(100)-oriented MoCo3Ni4 surface (I4/mmm, No. 139), 5.2 Å film
functional: HISS
density of states within about 0.2 eV of the Fermi level: 0.184 states/eV per atom
spin polarisation near the Fermi level: 40.19 %
largest spin moment on one atom: 2.229 μB